crystal & symmetry & functional & calculated direct band gap [eV] \\
\hline
rhombohedral SbAlO$_3$ & R3m, no. 160 & vdW-DF3-opt1 & 2.949 \\
tetragonal NaYO$_2$ & I4$_1$/amd, no. 141 & HSE06 & 6.010 \\